Simulation summary

a Ti2GeO6(001) slab (space group C2/c) (10.1 Å thin film) was studied in DFT (PBEsol), where its surface energy equals 1.12 J/m².
Within HSE06 hybrid DFT, Pd_Pt (4-fold site) in Pt3MnSr2Si4 (space group C222) (1 out of 9) is found to have a density of states within about 0.4 eV of the Fermi level of 0.347 states/eV per atom, a spin polarisation near the Fermi level of 5.54 %, a net spin moment of the cell of 11.49 μB and a largest spin moment on one atom of 4.159 μB.
Within HISS, the (100) surface of Rb2PdH4 (space group P42/mnm) (8.7 Å film) is found to have a calculated band gap of 4.49 eV.
Within r2SCAN meta-GGA, Fe_Ru in Ru2MgGe2 (space group P4/mbm) (1 out of 12) is found to have a lattice constant a of 7.105 Å, a lattice constant c of 2.916 Å, a mean distance from the doped site to its 6 nearest neighbours of 2.470 Å and a change in volume per atom of -0.894 %.
Within r2SCAN0, WBa3O5Cl2 (space group P21/m) is found to have a calculated widest gap near the Fermi level of 6.279 eV and a calculated gap between filled and empty levels of 6.279 eV.
V_O⁰ (site 2 of 4) in Ga4Cu3InO8 (space group Pmm2) (32 atoms/cell) was studied in vdW-DF-cx, where its largest spin moment on one atom equals 0.000 μB.
Ti3Co3RuAl (space group C2221) was studied in r2SCAN meta-GGA, where its volume equals 13.2 Å³ per atom.
Pt_V in B2 RuV (space group Pm-3m) (1 out of 16) was studied in HSE06 hybrid DFT, where its density of states within about 0.4 eV of the Fermi level equals 0.666 states/eV per atom.
an Al5Ni2Ta(100) slab (space group I4/mmm) (3.9 Å thin film) was studied in SG4 (remark: doubtful: it includes the strain energy of another functional's geometry), where its surface energy equals 2.07 J/m².
CsSnSb (space group C2/m) was studied in r2SCAN+SOC (remark: doubtful: it includes the strain energy of another functional's geometry), where its formation energy equals -0.44 eV per atom.
Within BEEF-vdW, S_C in Mo2CaGe2C (space group P4/mmm) (1 out of 4) is found to have a density of states within about 0.4 eV of the Fermi level of 0.502 states/eV per atom.
V_O⁰ in MgSr3O (space group Pm-3m) (40 atoms/cell) was studied in v2-sregTM, where its density of states within about 0.4 eV of the Fermi level equals 0.772 states/eV per atom.
Within r2SCAN+SOC, La8Ag2Al (space group C2/m) is found to have a volume of 32.0 Å³ per atom.
Within DFT (PBEsol), Pt4Ag3 (space group I4/mmm) is found to have a volume of 15.6 Å³ per atom.
InHg2AgSe4 (space group Ama2) was studied in HSE06 hybrid DFT, where its calculated band gap equals 0.00 eV.
A neutral Ir-on-Pd antisite (4-fold site) in Ca2IrPd3Ga4 (space group P-4m2) (30-atom cell) was studied in r2SCAN meta-GGA, where its mean outward shift of the defect site's first shell of neighbours equals -0.029 Å and its largest shift of a host atom equals 0.045 Å.